otherwise chlorine-covered silicon (001)-(2×1) surface, reaction H* + H* → H2(g) (recombinative desorption) at the two atoms of one dimer (Si-H and Si-H), 2.36 nm² simulation cell by HSE06-D3(BJ)//r2SCAN+rVV10 (remark: r2SCAN+rVV10 missed its lab check on barriers) -> activation energy E_a 2.63 eV, E_a,rev (from adsorbed products) 0.50 eV
dehydrated a-SiO₂ (1.4 free OH nm⁻², strained and exposed Si), reaction Ru(tmm)(CO)3 → Ru(tmm)(CO)2* + CO (Ru(tmm)(CO)3 = tricarbonyl(trimethylenemethane)ruthenium), 1.45 nm² periodic slab model by HSE06-D3(BJ)//r2SCAN+rVV10 (remark: r2SCAN+rVV10 missed its lab check on barriers; a lower path may exist; one patch of a glass that a learned potential made; the slab has a lower form) -> activation energy E_a referenced to the adsorbed state 1.92 eV, ΔE_TS (vs. separated reactants) 1.15 eV